Simulation summary

r2SCAN run on Al4NbEr (F-43m) finished: atomic volume = 17.5 A^3/atom
PBEsol run on CuAu2 (I4/mmm) finished: B0 = 171 GPa